Compound	Case	Method	Remark	Result
F-terminated Ge(110) (one F per surface Ge atom)	etch step (*Ge)(*GeF)2GeF + HF(g) → (*GeF)2GeF2 + *GeH (HF breaking the Ge-Ge back bond), 1.36 nm² surface cell	r2SCAN+rVV10	-	change in surface-normal dipole per cell at the TS vs. the pre-reaction surface (outward positive) 0.32 e Å; q_Hirshfeld(reacting F, TS) -0.08 e; q_Hirshfeld(reacting H, TS) 0.15 e; μ_⊥(products adsorbed) − μ_⊥(initial surface) per cell, positive toward the vacuum 0.01 e Å
H-terminated Si0.5Ge0.5(100)-(2×1) with one H per dimer atom	etch step (*Ge)GeH3 → *GeH + GeH2(g) (GeH2 leaving; once the site has reacted with 2 H2), 1.22 nm² surface cell	r2SCAN+rVV10	may include the relief of strain in an etched pit; one random arrangement of the alloy	outward surface dipole change per cell from before to after the step, with any gas-phase product removed 0.02 e Å